Compound, Symmetry, Case, Method, Remark, Result
orthorhombic Br5Fr4Rb, "Immm, No. 71", "(100) surface plane, slab thickness = 7.7 Å", HSE, -, CBM depth below vacuum 1.61 eV
rhombohedral InSbSeTe2, "R3m, No. 160", "isolated sheet, 2 layers thick", LDA (VWN), doubtful: the gap is so narrow that the bands may be crossed or inverted, theoretical Eg (direct) 0.291 eV
monoclinic AlB3PSb3, "Pm, No. 6", -, r²SCAN, -, N(E) within ~0.4 eV of EF 0.185 states/eV per atom
Sr3CaO12, C2, -, MACE-MPA-0 (machine-learned potential), -, isotropic shear modulus μ (Hill approximation) 21.39 GPa; isotropic Young's modulus in the Voigt–Reuss–Hill (VRH) scheme 57.77 GPa; max. Γ phonon freq. (computed cell) 862.5 1/cm; SrO3–CaO3 mixing energy (Aea2 endmembers as reference) 0.039 meV atom⁻¹; polycrystalline Poisson's ratio ν (Hill average) 0.350; polycrystalline longitudinal sound velocity 5.070 km s⁻¹